First-principles data

* TiB2 [P6/mmm], diffusion of interstitial hydrogen, at the highest saddle for diffusion within the (001) plane, H next to 2 B and 2 Ti: DFT-r2SCAN d_min(H-B) 1.33 Å, d_min(H-Ti) 1.71 Å, H offset from the nearest ideal B position 1.24 Å, H jump distance 0.96 Å